Crystal & Symmetry & Case & Method & Remark & Result \\
\hline
Ga₄AuPt₃Sr₂ & No. 115 & +1% biaxial strain in the (001) plane & DFT (PBEsol) & - & electronic density of states near the Fermi level (within about 0.2 eV) 0.492 states/eV per atom; E(ε) − E(0) 0.618 meV/atom; average of the two in-plane principal stresses (tension taken as positive) 0.482 GPa \\
Pd₆Pt₂Fe & No. 12 & - & DFT (PBEsol) & - & electronic density of states near the Fermi level (within about 0.2 eV) 1.097 states/eV per atom; spin polarisation of the electronic states near the Fermi level -8.21 %; maximum site-projected spin moment 3.338 μB \\
In₃Te₄ & No. 166 & - & HSE06+D3(BJ) & - & electronic density of states near the Fermi level (within about 0.2 eV) 0.181 states/eV per atom \\
MoRu₂CrN₄ & No. 156 & - & BLYP & - & electronic density of states near the Fermi level (within about 0.2 eV) 0.706 states/eV per atom \\
Sc2Co2Zn & Immm & - & AM05 & - & electronic density of states near the Fermi level (within about 0.2 eV) 0.731 states/eV per atom \\
L12 PtFe₃ & No. 221 & +4.5% uniaxial strain along [110] & r2SCAN+SOC & doubtful: the cells may differ in a second way, such as a distortion that only some of them made, so their differences needn't come from the stated change & electronic density of states near the Fermi level (within about 0.2 eV) 0.626 states/eV per atom \\
InGeP & R3m & - & PBEsol+SOC & - & electronic density of states near the Fermi level (within about 0.2 eV) 0.308 states/eV per atom; average Fermi velocity 7.989 10⁵ m/s \\
Hf₃B₂N & No. 164 & -2.4% uniaxial strain along [0001] & DFT (PBEsol) & - & electronic density of states near the Fermi level (within about 0.2 eV) 0.248 states/eV per atom; E(ε) − E(0) 6.461 meV/atom; σ_uniaxial (tensile > 0) -6.674 GPa \\
Bi2SbGaTe6 & R3m & - & PBEsol+D3(BJ) & - & electronic density of states near the Fermi level (within about 0.2 eV) 0.142 states/eV per atom \\
Hf3SSeTe4 & P3m1 & -1.6% biaxial strain in the (0001) plane & rev-vdW-DF2 & - & electronic density of states near the Fermi level (within about 0.2 eV) 0.283 states/eV per atom; E(ε) − E(0) 4.386 meV/atom; average of the two in-plane principal stresses (tension taken as positive) -1.687 GPa \\
Mn₃NbTi₂ & No. 123 & -2.25% uniaxial strain along [001], other dimensions held & MS-B86bl & doubtful: the k-mesh, or the interpolation on it, may be too coarse & electronic density of states near the Fermi level (within about 0.2 eV) 0.952 states/eV per atom \\
PbGe₃ & No. 115 & -1% biaxial strain in the (110) plane & hybrid DFT (HSE06) & - & electronic density of states near the Fermi level (within about 0.2 eV) 0.035 states/eV per atom \\
FeLaGe₃ & No. 107 & - & DFT (LDA) & - & electronic density of states near the Fermi level (within about 0.2 eV) 0.514 states/eV per atom \\
MgPd5Cd2 & I4/mmm & - & DFT (PBEsol) & - & electronic density of states near the Fermi level (within about 0.2 eV) 0.215 states/eV per atom; polycrystalline shear modulus in the Voigt-Reuss-Hill approximation 45.77 GPa; VRH-averaged elastic modulus E 124.2 GPa; elastic modulus C11 212.4 GPa; elastic modulus C12 80.59 GPa; elastic modulus C13 138.3 GPa \\
ZrNiSn & Cmcm & - & SCAN+rVV10 & - & electronic density of states near the Fermi level (within about 0.2 eV) 0.703 states/eV per atom \\
Cu₄Ca₃Sr & No. 156 & - & BEEF-vdW & - & electronic density of states near the Fermi level (within about 0.2 eV) 0.557 states/eV per atom \\